{"formula": "HfZrNi4B4", "sg": "Cmmm", "xc": "HSE12s", "density of states within about 0.4 eV of the Fermi level [states/eV per atom]": 0.362, "energy of mixing from HfNi2B2 and ZrNi2B2 in the I4/mmm structure [meV/atom]": 0.248}
{"formula": "In3GaP4", "sg": "P3m1", "xc": "r2SCAN", "formation energy [eV per atom]": -0.38}